Computed values

formula, space group, theory, remark, alloy formation enthalpy from the F-43m parent compounds BePo and MgPo [meV atom⁻¹]
MgBePo₂, "P-4m2, No. 115", PBEsol+SOC, doubtful: it includes the strain energy of another functional's geometry, 52.22